Calculated properties

Q: What does r2SCAN+U give for NaCo2AuO4 [P-6m2]?
A: The mass per unit volume is 8.20 g/cm3 and the signed distance to the hull of all other phases (positive above) is 6 meV/atom.

Task: estimate the r2SCAN meta-GGA result for orthorhombic FeScB4 [Cmmm].
Answer: volume per atom 8.6 Å³/atom

Task: estimate the HSE06, of the electrons alone, at long wavelengths result for tetragonal TiK2OF4 [P4mm].
Answer: birefringence magnitude 0.193 and refractive index n 1.468

Q: What does r2SCAN+rVV10 give for RbHg2SbBr2 [Amm2]?
A: The computed VBM–CBM gap is 0.48 eV.

Task: estimate the r2SCAN meta-GGA result for Li2PdPt [R3m].
Answer: bandwidth of hyperbolic dispersion 1.36 eV, chroma in the L*a*b* color space 2, CIE L* 80, CIELAB a* 1, colour coordinate b* 2 and minimum plasma energy over polarizations 3.21 eV

Task: estimate the HSE06 hybrid DFT result for monoclinic BiCsO2 [C2/c].
Answer: computed minimum direct band gap 3.33 eV

Q: What does an optimally tuned hybrid (PBE-based) give for monoclinic HgLu2O2Br4 [C2/m]?
A: The tuned short-range exact-exchange admixture is 40.5 % and the WF spread Ω for the orbital used to tune the hybrid is 2.03 Å².

Q: What does anisotropic Eliashberg theory in PBEsol give for tetragonal Cu2Sr [I41/amd]?
A: The anisotropic Eliashberg Tc is 0.0 K.